{"formula": "gas-phase EI fragmentation Zr(SiH3)4 + e⁻ → [Zr(SiH3)3]⁺ (rearrangement ion) + SiH3 + 2e⁻", "xc": "CCSD(T)//ωB97X-D3(BJ)", "remark": "not checked against measurements", "thermochemical threshold at 0 K [eV]": 8.08}
{"formula": "amorphous Ga2O3", "case": "O atom (bonded to 3 Ga; to 4 Ga without the defect; 3.02 Å from the defect) at interstitial H (charge -1; as a hydroxyl; nearest metals Ga at 2.6 Å, Ga at 2.6 Å, Ga at 2.8 Å, Ga at 2.8 Å and Ga at 2.9 Å)", "xc": "r²SCAN", "remark": "not checked against measurements; a learned potential made the glass; metals trap two of the electrons, and in HSE06 such forms are almost never as stable as charge +1; without the cell's charged background, about 0.2 eV higher per unit of positive charge; with the core hole its sign may differ", "initial-state contribution to the O 1s binding energy shift from the average over O atoms in the defect-free film [eV]": -0.28, "initial-state oxygen 1s core-electron binding energy minus that of the same atom without the defect [eV]": -0.18}
{"formula": "intact N2 molecule in the interstitial space of amorphous In–Ga–Zn oxide (In/Ga/Zn = 2/1/3)", "case": "void-edge site that at charge 0 holds an end-on N2 molecule, distal N not bonded to a metal, proximal N 2.48 Å from Zn, Fermi energy at the conduction band bottom, N2 gas as reference", "xc": "DD-PBE0", "remark": "a learned potential made the glass; not checked against measurements; without dispersion; one site in one model", "formation energy in charge state 0 [eV]": 2.17}
{"formula": "cyclo[C(CH2CH3)CH2CH2CHCH] adsorbed on Si-terminated IrSi(011) (axes b < a < c)", "xc": "rev-vdW-DF2", "remark": "this method missed its lab check", "formation energy referenced to gas-phase CH4 and H2 [eV]": 4.72}